amorphous InGaZnO4 (cooled at 270 K/ps), Zn atom (bonded to 4 O; to 3 O without the defect; 3.43 Å from the defect) at an O vacancy holding one H (charge -1; as H on metal; the missing O was bonded to 2 In and 1 Ga; nearest metals Zn at 1.7 Å, In at 2.0 Å, In at 2.5 Å, Zn at 3.0 Å and Ga at 3.5 Å) / HSE06 on r²SCAN geometries (remark: such values missed their lab check; a learned potential made the glass; it may ionize in a larger cell; metals trap two of the electrons, and in HSE06 such forms are almost never as stable as charge +1) / QCC C_Q for Zn-67 -25.5 MHz
a-SiO$_2$ with a low mass density, one H2O molecule, saddle point at a single cell's diffusion bottleneck, whose center is 3.04 Å from the closest atom of the guest-free glass, closest contact d(H–O) = 2.51 Å / r²SCAN+rVV10 (remark: the glass is a bond-switching model; one of the path's saddles is unconfirmed, so the barrier may be too low; a lower path may be missing) / harmonic vibrational frequency of the guest's highest mode with the glass atoms frozen 3880 cm^-1 / 2nd highest harmonic frequency from the guest-only partial Hessian 3770 cm^-1 / 3rd highest guest harmonic frequency in the frozen-host approximation 1600 cm^-1 / 4th highest harmonic frequency of the guest (host atoms fixed) 300 cm^-1 / 5th highest harmonic frequency of the guest (host atoms fixed) 210 cm^-1 / 6th highest harmonic frequency of the guest (host atoms fixed) 90 cm^-1
first intermediate in the aqueous cleavage of the B-O bond of B(OH)2-OSi(OH)3 (a cluster model of borosilicate glass) by HF with H3PO4, 3 further explicit waters, etchant at 1 mol/L, its parts already together, associative path; at this point: adduct / B3LYP-D4/C-PCM / B–O_LG distance (LG: leaving group) 1.458 Å / B-F bond length (entering group) 1.446 Å / angle subtended at the central atom by the added group and the leaving group 109 degrees
CoSi$_2$ (cobalt disilicide) (space group No. 225), freestanding nanowire (growth direction [100], diameter 1.2 nm), 48-atom Co$_{16}$Si$_{32}$ repeat unit / r2SCAN meta-GGA (remark: magnetic here, unlike the bulk, perhaps spuriously) / average change in bond distances from the unrelaxed bulk cut to the optimized geometry -0.2 % / maximum internuclear distance across the wire 10.8 Å
amorphous phase of In-Ga-Zn-O with 2:1:2 cation stoichiometry, O atom (of a hydroxyl; neighbours In at 2.08 Å (which has 4 O), In at 2.15 Å (6 O); H at 0.985 Å; 0.98 Å from the defect) at interstitial H (charge +1; as a hydroxyl; nearest metals Ga at 2.4 Å, In at 2.4 Å, In at 2.7 Å, Zn at 2.8 Å and Zn at 3.0 Å) / LAK on r²SCAN geometries (remark: such values missed their lab check; a learned potential made the glass; the sign means little, as η is near 1) / ¹⁷O quadrupole coupling constant (C_Q) 5.06 MHz / EFG tensor asymmetry 0.96
wurtzite Al0.67Sc0.33N with Y on 16.7% of the cation sites, (0001) film at 0% biaxial strain, one quasi-random Al24Sc16Y8N48 cell, single domain / DFT-LDA (remark: not checked against measurements) / elastic stiffness C$_{11}$ 259 GPa / elastic stiffness C$_{12}$ 161 GPa / elastic stiffness C$_{13}$ 137 GPa / elastic stiffness C$_{33}$ 151 GPa / elastic stiffness C$_{44}$ 99 GPa
180° DW on (10$\bar{1}$0) in wurtzite-type Zn$_{0.833}$Be$_{0.167}$O, zigzag IDB*, single disorder realization, 216 sites / r²SCAN+rVV10 (remark: not checked against measurements) / domain-wall energy 187 mJ/m² / mean E$_b$ for domain wall motion by one step, wall kept flat 283 mJ/m²
freestanding Hf$_{0.5}$Zr$_{0.5}$O$_2$ membrane with (110) faces and 8 cation layers, derived from the polar oIII polymorph (Pca2_1), polarization along the c axis, alternating Hf/Zr layers, coverage of 3 H$_2$O per 37 Å² on each surface / LDA on r²SCAN+rVV10 geometries (remark: the same calculation in r2SCAN+rVV10 missed its lab check) / surface energy γ (mean of both faces, relative to the crystal and free H2O at 0 K) -0.72 J/m^2 / ΔE per adsorbed H$_2$O with respect to the clean film (negative when adsorption is favored) -1.920 eV
amorphous HfO$_2$ surface with an OH density of 6.7 nm⁻², reaction O-H* + HfCp2Me2 → O-Hf(C5H5)2Me* + CH4 (HfCp2Me2 = bis(cyclopentadienyl)dimethylhafnium) at a full inhibitor layer of bis(dimethylamino)dimethylsilane (bound by SiMe2(NMe2)2 + H* → SiC4H12N* + C2H7N; 1.7 per nm²), less one molecule per cell,, at a gas pressure of 10 Pa, in a 1.19 nm² simulation cell / transition-state theory on rev-vdW-DF2//r²SCAN+rVV10 (remark: not checked against measurements; one patch of a glass that a learned potential made; with estimated vibrations) / log10 of net reaction events per site per second at 150 °C, disregarding competing reactions -4.3 / log10 of net reaction events per site per second at 250 °C, disregarding competing reactions -4.1 / log10 of net reaction events per site per second at 350 °C, disregarding competing reactions -3.9
the gas-phase dissociative electron attachment e⁻ + TaOBr → TaO⁻ + Br / ωB97M-V//ωB97X-D3(BJ) (remark: not checked against measurements; a ground state's spin is unsure) / thermodynamic threshold (T = 0 K) 2.74 eV
free pair of neutral bromine and yttrium atoms, lowest electronic state found, relative to the separated-atom limit / scalar-relativistic MP2 (remark: not checked against measurements) / interatomic potential energy U(r) at r = 0.35 Å 5846.9 eV / interatomic potential energy U(r) at r = 0.4 Å 4049.4 eV / interatomic potential energy U(r) at r = 0.45 Å 2924.5 eV / interatomic potential energy U(r) at r = 0.5 Å 2175.0 eV / interatomic potential energy U(r) at r = 0.6 Å 1160.1 eV / interatomic potential energy U(r) at r = 0.7 Å 668.9 eV
wurtzite gallium nitride (space group No. 186), nearest-neighbor $\mathrm{P_{N}}$–$\mathrm{F_{i}}$ pair, charge 0, spin 1/2, about Cs symmetry, nucleus: F with 1 P at 2.07 Å, 3 Ga at 2.08 to 2.11 Å and 2 N at 2.36 Å, part of the defect, 2.07 Å from the atom with the most spin / PBEsol on HSE06 geometries (remark: this charge is never the stable one) / net unpaired spin inside the atomic Voronoi polyhedron 0.128 electrons
amorphous phase of In-Ga-Zn-O with 3:1:2 cation stoichiometry, O atom (bonded to 4 In at 2.16 to 2.21 Å), pristine structure from quench run 2 / LAK on r²SCAN geometries (remark: such values missed their lab check; a learned potential made the glass) / ¹⁷O quadrupole coupling constant (C_Q) 2.17 MHz
BF$_3$* dissociation to BF$_2$* + F* at the (211) surface of rhodium / optB88-vdW//rev-vdW-DF2 (remark: not checked against measurements) / ΔE$_r$ (each adsorbed species calculated separately) 0.32 eV
L21 GaPd$_2$Sc, r2SCAN-relaxed structure / r²SCAN with spin–orbit coupling + Boltzmann transport with a constant relaxation time (remark: the same calculation in r2SCAN missed its lab check on Hall coefficients for a constant mean free path; the lattice has imaginary phonons at 295 K in one or more functionals) / ordinary Hall coefficient R$_0$ in the weak-field limit at 295 K (negative for electron-like carriers) 0.393 ×10⁻¹⁰ m³/C
VSi$_2$ (vanadium disilicide) (space group No. 180), (10$\bar{1}$3) surface plane, outer planes as cut: Si/Si2/V/Si2 at depths of 0.0/0.3/0.6/0.9 Å / r²SCAN+rVV10//rev-vdW-DF2 (remark: not checked against measurements) / surface energy γ (at mid-range chemical potentials) 2.51 J/m^2
Nb at the Σ11 (332)[1$\bar{1}$0] symmetric tilt grain boundary in bcc Mo, one solute per 0.93 nm² of boundary area / DFT (PBEsol) (remark: only its sign in r2SCAN was checked against measurements) / effect of solute on work of separation, per solute atom, Rice-Wang (positive = cohesion-enhancing, negative = embrittling), without solute rearrangement to other surface sites 0.10 eV
gaseous MgMe(NH2), name: amido(methyl)magnesium / ωB97M-V//ωB97X-D3(BJ) / change in cation energy upon geometry optimization from the neutral structure -0.29 eV
free-standing (010) slab of antipolar orthorhombic (Pbca) ZrO$_2$ with 6 cation layers, Miller indices referred to a 10.1 × 5.3 × 5.1 Å cell, under +3% biaxial strain, clean surfaces / r²SCAN+rVV10 (remark: not checked against measurements; it may have no barrier to the lower form; only metastable; the k-mesh can miss a band edge) / mean IE of the two faces 8.17 eV / E$_{ea}$ averaged over the two sides 4.01 eV / calculated band gap (counting any surface states) 4.15 eV
gas-phase ion-pair formation e⁻ + SiH3(OMe) → SiH3⁻ + OCH3⁺ (rearranged) + e⁻ / PBE0-D3(BJ)//ωB97X-D3(BJ) (remark: not checked against measurements) / thermodynamic threshold (T = 0 K) 10.45 eV
gaseous AgCp, name: (cyclopentadienyl)silver / ωB97M-V without VV10//ωB97X-D3(BJ) / net dipole moment 4.48 D
solid C10H30O3Si7 (SMILES C[Si]12O[Si]3(C)[Si](C)(C)[Si](C)(O1)[Si](C)(C)[Si](C)(O2)[Si]3(C)C), molecular crystal, space group C2/m, 2 formula units per primitive cell / rev-vdW-DF2 / crystal density 1.213 g/cc / length of the unique-axis lattice vector 13.799 Å
AlPt$_2$ (space group No. 62) / optB88-vdW//rev-vdW-DF2 / Δ$_f$H at T = 298 K within the harmonic approximation -0.867 eV atom⁻¹
SiHCl3 adsorbed on Si0.5Ge0.5(100)-(2×1), with one H on each dimer atom, coverage 0.82 per nm², intact / ωB97M-V//r²SCAN+rVV10 (remark: not checked against measurements; one random arrangement of the alloy) / adsorption energy E$_{ads}$ (negative = exothermic) -0.40 eV
NH$_2$/NH-terminated amorphous Si$_3$N$_4$ (4.3 NH$_2$/nm², 4.3 NH/nm²), ZrCl4 adsorbed, at a gas pressure of 10 Pa, in a 1.16 nm² simulation cell / transition-state theory on HSE06-D3(BJ)//r²SCAN+rVV10 (remark: not checked against measurements; one patch of a glass that a learned potential made; the slab has a lower form) / lg θ$_{eq}$ for molecular adsorption at 250 °C, with no reactions considered 0.0
CH$_2$C(a) → CH$_2$(a) + C(a) on the tungsten (110) surface / optB88-vdW//rev-vdW-DF2 (remark: the same calculation in rev-vdW-DF2 missed its lab check) / intrinsic activation energy of the surface step, from the adsorbed reactant 1.25 eV
Al-terminated θ-CuAl2(110) roughened by 0.75 monolayer of its own atoms on random lattice sites, mean of 2 samples, cut with its top layer 1.35 Å above the next (Al) layer, termination variant 1, 163 Å² surface cell / r²SCAN + Boltzmann transport (remark: this method missed its lab check on pure metals) / 1 − p, with p the Fuchs specularity parameter (0 for specular reflection) 0.873 / (ρ$_{film}$ − ρ$_0$)·t/2 for a thick film with two identical surfaces, averaged over current directions 11.44 μΩ cm nm / resistivity increase due to surface scattering times film thickness, per surface, for thick films carrying current along [001] 10.65 μΩ cm nm / resistivity increase due to surface scattering times film thickness, per surface, for thick films carrying current along [1$\bar{1}$0] 12.22 μΩ cm nm
dissociative electron attachment to gas-phase GeH(NH$_2$)$_2$ yielding H⁻ and Ge(NH$_2$)$_2$ / CCSD(T)//ωB97X-D3(BJ) (remark: not checked against measurements) / thermodynamic threshold (T = 0 K) 0.44 eV
δ-ZnCl$_2$ cut to expose its (100) plane, reaction Zn* + 2 Cl* + NMe3(g) → Zn vacancy + ZnCl2(NMe3)(g) at a top Zn atom (originally bonded to 4 Cl), in-plane supercell area: 1.82 nm2 / HSE06-D3(BJ)//r²SCAN+rVV10 (remark: not checked against measurements) / overall reaction energy per removed atom 1.54 eV
interstitial O at the (112)[1$\bar{1}$0] symmetric tilt grain boundary in C11b WSi$_2$, one solute per 0.82 nm² of boundary area / RPBE (remark: not checked against measurements) / Rice-Wang strengthening energy per solute atom (positive = strengthening, negative = embrittling), solute in its most stable site on either fracture surface -2.92 eV
an adatom of N on free-standing monolayer 1T-SnS2 / r²SCAN+rVV10 with spin–orbit coupling (remark: the same atoms are lower as another defect; such values missed their lab check) / (+/2+) defect level above the top of the valence band -0.26 eV / (+/2+) defect level below the bottom of the conduction band 2.21 eV / charge-state transition energy E(+2/+1) on the absolute vacuum scale -7.37 eV / (0/+) defect level above the top of the valence band 0.57 eV / (0/+) defect level below the bottom of the conduction band 1.38 eV / charge-state transition energy E(+1/0) on the absolute vacuum scale -6.54 eV
Si(100)-(2×1), with one Cl on each dimer atom, Mo(CO)6 adsorbed, 1.18 nm² cell / optB88-vdW//r²SCAN+rVV10 (remark: not checked against measurements) / molecular adsorption energy (negative if bound) -0.42 eV